{"compound": "trigonal V2MoO6", "space_group": "P-31m", "method": "PBEsol+DMFT", "largest long-lived d-shell local moment in the paramagnetic state [μ_B]": 1.393, "max. d-shell μ_inst [μ_B]": 1.969, "mass enhancement m*/m": 3.225}
{"compound": "tetragonal ScNb4Fe5", "space_group": "P4/mmm", "system": "uniaxially strained by +1.2% along [100]", "method": "PBEsol+DMFT", "largest long-lived d-shell local moment in the paramagnetic state [μ_B]": 0.976, "max. d-shell μ_inst [μ_B]": 1.913, "mass enhancement m*/m": 2.079}